Calculations on Se on O's site in bixbyite In2O3 (space group Ia-3) (charge +4, Se relaxed off the site, like an interstitial beside a vacancy) with HSE06 hybrid DFT yield a distance from Se to In (the 3rd nearest In among the neighbors of Se and of its starting site) of 3.53 Å, a stretching force constant between Se and In (the 3rd nearest In among the neighbors of Se and of its starting site) of 0.9 eV/Å², a distance from Se to In (the 4th nearest In among the neighbors of Se and of its starting site) of 3.84 Å and a stretching force constant between Se and In (the 4th nearest In among the neighbors of Se and of its starting site) of 0.7 eV/Å².

With r²SCAN+rVV10, we obtain for NH2 on fluorinated anatase TiO2(001) with on-top F at 4.7 nm⁻² (adsorbed without dissociation, 0.78/nm²) (remark: not checked against measurements; the real surface's reconstruction is left out) an adsorption energy (negative if bound) of -1.10 eV.

With DD-r²SCAN, we obtain for B on Si's site next to vanadium (V, which isn't a vacancy) on Si's site in 4H-SiC (space group P63mc) (in its lowest form at each charge) (remark: not checked against measurements) a lowest principal value of the elastic dipole (positive if it expands the crystal) (charge 0) of -7.9 eV, a middle principal value of the elastic dipole (positive if it expands the crystal) (charge 0) of -6.5 eV and a highest principal value of the elastic dipole (positive if it expands the crystal) (charge 0) of -5.4 eV.

Calculations on an ordered monolayer of the sulfonic acid C6H6O3S (R-SO3H → RSO3* + ½ H2, R = phenyl) on Ru(0001) (clean surface) (coverage 3.17 molecules nm⁻², 1 per surface cell) with BEEF-vdW on rev-vdW-DF2 geometries (remark: not checked against measurements) yield a reaction energy per molecule (from the uncoated surface and the gas, negative if favourable) of -1.51 eV and a work function of the uncoated surface of 5.23 eV.